formula	space group	functional	remark	energy of mixing ΔE_mix (reference states: WNi6Ga and TaNi6Ga, both in space group P4/mmm) [meV atom⁻¹]
TaWNi12Ga2	I4/mmm	OFR2	doubtful: it includes the strain energy of another functional's geometry	-3.239